| Formula | Symmetry | Case | Functional | Remark | Result |
|---|---|---|---|---|---|
| FePt | Pm3̄m | on the lattice of FeCo | PET-OMat-S (machine-learned potential) | - | elastic constant C11 351.8 GPa; elastic constant C12 642.5 GPa; elastic constant C44 292.6 GPa |
| BaHfS₃ | P3m1 | - | PET-MAD-S 1.6 (machine-learned potential) | - | elastic constant C11 71.21 GPa; elastic constant C12 88.57 GPa; elastic constant C13 49.07 GPa; elastic constant C33 78.72 GPa; elastic constant C44 37.39 GPa |
| La2MoN2O2 | P-6m2 | - | MACE-MPA-0 (machine-learned potential) | - | elastic constant C11 188.9 GPa; elastic constant C12 162.4 GPa; elastic constant C13 61.85 GPa; elastic constant C33 250.4 GPa; elastic constant C44 -633.5 GPa |
| CaZnO2 | P-4m2 | - | GGA-PBEsol | doubtful: the cell is unstable against strain in DFT | elastic constant C11 166.8 GPa; elastic constant C12 186.7 GPa; elastic constant C13 76.70 GPa; elastic constant C33 55.81 GPa; elastic constant C44 20.27 GPa |
| AuAlSe₂ | P3̄m1 | - | MACE-MPA-0 (machine-learned potential) | - | elastic constant C11 78.29 GPa; elastic constant C12 70.66 GPa; elastic constant C13 67.59 GPa; elastic constant C33 115.5 GPa; elastic constant C44 -61.16 GPa |
| SrGe2 | I4/mmm | - | MACE-MPA-0 (machine-learned potential) | - | elastic constant C11 41.00 GPa; elastic constant C12 25.87 GPa; elastic constant C13 -1.64 GPa; elastic constant C33 117.5 GPa; elastic constant C44 -6.61 GPa |
| Cu | I4/mmm | - | PET-OMat-S (machine-learned potential) | doubtful: the cell is unstable against strain in DFT | elastic constant C11 129.9 GPa; elastic constant C12 159.4 GPa; elastic constant C13 139.3 GPa; elastic constant C33 162.1 GPa; elastic constant C44 90.46 GPa |
| RbCd₂AsS | I4̄m2 | - | PET-OMAD-S (machine-learned potential) | doubtful: the cell is unstable against strain in DFT | elastic constant C11 56.49 GPa; elastic constant C12 24.79 GPa; elastic constant C13 18.78 GPa; elastic constant C33 83.51 GPa; elastic constant C44 -22.17 GPa |
| HfTiSi | F-43m | - | PET-OMat-S (machine-learned potential) | - | elastic constant C11 55.90 GPa; elastic constant C12 92.79 GPa; elastic constant C44 -30.62 GPa |
| MgIr₄O₈ | R3m | - | MACE-MPA-0 (machine-learned potential) | - | elastic constant C11 142.9 GPa; elastic constant C12 122.2 GPa; elastic constant C13 85.12 GPa; elastic constant C33 147.4 GPa; elastic constant C44 -0.36 GPa |
| HfRuCoNi | F4̄3m | - | PET-OMat-S (machine-learned potential) | - | elastic constant C11 162.8 GPa; elastic constant C12 181.5 GPa; elastic constant C44 77.57 GPa |
| Mn₂FeCo | P4/mmm | - | SevenNet-l3i5 (machine-learned potential) | doubtful: it relaxed to a cell whose proportions differ from the given one's by over 8% | elastic constant C11 175.7 GPa; elastic constant C12 244.7 GPa; elastic constant C13 215.4 GPa; elastic constant C33 364.2 GPa; elastic constant C44 159.5 GPa |